AgF6HoRb2 (P4/mmm) was studied in DFT (PBEsol), where its DOS within ~0.4 eV of E_F equals 0.499 states/eV per atom, its spin polarisation in the vicinity of the Fermi level equals -90.49 %, its highest spin magnetic moment among all atomic sites equals 3.725 Bohr magnetons and its energy relative to the I4/m ordering equals 32.99 meV per atom.
Within rVV10, C6H5ClN2O2 (Pc) (at 1 GPa) is found to have a maximum first-shell bond length around oxygen of 1.275 Å and a (V − V_0)/V_0 of -5.804 %.
hexagonal perovskite BaNiO3 (-2% biaxial strain in the (0001) plane) was studied in hybrid DFT (HSE06), where its ε_⊥ (normal to the (0001) plane) equals 0.527 %.
Hf2TiS4Se2 (P3m1) was studied in PET-MAD-S 1.6+D3(BJ) (machine-learned potential), where its modulus of rigidity (Hill average) equals 25.81 GPa, its Hill Young's modulus E_H equals 63.09 GPa, its C11 equals 130.1 GPa, its C12 equals 24.78 GPa, its C13 equals 9.61 GPa and its C33 equals 43.34 GPa.
Mg4S2SeTe (P4/mmm) was studied in DFT (PBEsol) (remark: doubtful), where its directional harmonic mean hole mass ⟨1/m_h*⟩⁻¹ equals 0.376 m_0.
Within DFT (PBEsol), Fe5Si7 (I4mm) is found to have a DOS within ~0.4 eV of E_F of 0.819 states/eV per atom, a spin polarisation in the vicinity of the Fermi level of -16.71 % and a highest spin magnetic moment among all atomic sites of 0.395 Bohr magnetons.
Within DFT (r2SCAN), YPd2Bi (Fm-3m) is found to have a DOS within ~0.4 eV of E_F of 0.301 states/eV per atom.
Ba2CdSeO6 (Fm-3m) (on the lattice of Ba2MgSeO6) was studied in DFT (r2SCAN), where its 50th-percentile optical transition energy equals 9.687 eV.
Within TASK, C4In4Si (P63mc) (remark: doubtful: the gap is so narrow that the bands may be inverted) is found to have an electron effective mass m* of 0.06 m_0.
Cl2HfSe (R3m) was studied in MACE-MPA-0 (machine-learned potential) (remark: without LO-TO splitting), where its ω_max(Γ) equals 320 cm^-1.
Within mBEEF, C16H6Cl2N4 (P21/c) is found to have an electron effective mass m* of 2.74 m_0.
InSb (Cmcm) (at 4 GPa) was studied in hybrid DFT (HSE06), where its calculated E_gap equals 0.00 eV. When InSb (sphalerite, F-43m) at ambient pressure is measured, the band gap is 0.18 eV (at Γ).